| Formula | Space group | Functional | Remark | Enthalpy of formation [eV per atom] |
|---|---|---|---|---|
| Zr₄Ti₄Cu₃Ag | Cm, monoclinic | r2SCAN | - | -0.1 |
| MgSc₂Mn | P4/mmm, tetragonal | HSE06 | doubtful: it includes the strain energy of another functional's geometry | 0.1 |
| CaCuBi | P-62m, hexagonal | HSE06 | doubtful: it includes the strain energy of another functional's geometry | -0.6 |
| Au₆Ag₂Ge | Cmmm, orthorhombic | r2SCAN+SOC | - | 0.0 |
| TiCo2Al2 | R3m | PET-OMat-S (machine-learned potential) | - | -0.2 |
| MgYPt₂ | P4/mmm, tetragonal | r2SCAN | doubtful: it relaxed to a cell whose proportions differ from the given one's by over 8% | -1.1 |
| AgNbS₃ | Cmcm, orthorhombic | HSE06 | doubtful: it includes the strain energy of another functional's geometry | -0.8 |
| Ag3PTe2S2 | Pc | SCAN+rVV10 | doubtful: it includes the strain energy of another functional's geometry | -0.1 |
| Zr₄Co₅RhNi₆ | Fmmm, orthorhombic | PBEsol | - | -0.4 |
| Sr₂Pb₄I₅Br₇ | Pm, monoclinic | LDA | doubtful: it includes the strain energy of another functional's geometry | -1.4 |
| LuLaO₂ | R-3m, rhombohedral | r2SCAN+D4 | - | -3.2 |
| Ag4Al5 | P-1 | HSE06 | doubtful: it includes the strain energy of another functional's geometry | 0.0 |